{"compound": "melt-quenched amorphous La0.4O0.6", "system": "P on the La site (P_La), averaged over sites", "method": "HSE06", "remark": "this method missed its lab check; a learned potential made the glass", "vertical (Franck–Condon) 0 → +1 transition level above the VBM [eV]": 0.19, "vertical charge transition level below the CBM, charge 0 to +1 [eV]": 4.53}
{"compound": "amorphous C62N16Si14H8 at 2.370 g/cm³", "method": "r²SCAN+rVV10", "remark": "a learned potential made the glass", "harmonic cV at 500 K [J/(g K)]": 1.19, "harmonic cV at 600 K [J/(g K)]": 1.31}
{"compound": "melt-quenched amorphous Al0.2857Mg0.1429O0.5714", "system": "holes trapped by the film itself, averaged over sites", "method": "r2SCAN", "remark": "the same calculation in HSE06 failed its lab check; a learned potential made the glass", "(2+/+) defect level above the top of the valence band [eV]": -0.35, "(+/0) defect level above the top of the valence band [eV]": -0.02, "(2+/0) defect level above the top of the valence band [eV]": -0.19}
{"compound": "melt-quenched amorphous HfO2-ZrO2-BaO (35 mol% ZrO2 and 6 mol% BaO, balance HfO2)", "method": "r²SCAN with HSE06's shift", "remark": "a learned potential made the glass", "calculated Tauc-plot optical bandgap [eV]": 5.229, "index of refraction at 633 nm": 2.100}
{"compound": "amorphous Sn59In27Ga14 oxide", "method": "r²SCAN+rVV10", "remark": "a learned potential made the glass", "Cahill minimum lattice thermal conductivity at 300 K [W/(m·K)]": 0.95, "Cahill-Pohl lower limit to the thermal conductivity at high T [W/(m·K)]": 1.1, "longitudinal sound speed cL [km s⁻¹]": 5.21, "transverse speed of sound [km s⁻¹]": 2.63}
{"compound": "melt-quenched amorphous ZnO-In2O3-ZrO2 (35.5 mol% ZrO2 and 18.3 mol% In2O3, balance ZnO)", "method": "r²SCAN+rVV10", "remark": "a learned potential made the glass; this method failed its lab check; its conductivities tend to be low", "κAF at 600 K [W/(m·K)]": 0.984}
{"compound": "melt-quenched amorphous Se66As15Ge14Te5", "method": "r2SCAN", "remark": "a learned potential made the glass", "zero-frequency dielectric constant": 8.912}
{"compound": "melt-quenched amorphous La0.56Al0.44OxNy (N/(N+O) = 0.3)", "method": "r²SCAN+rVV10", "remark": "a learned potential made the glass", "site-averaged Al Born charge [e]": 2.51, "site-averaged La Born charge [e]": 4.00, "site-averaged N Born charge [e]": -2.86, "site-averaged O Born charge [e]": -2.46}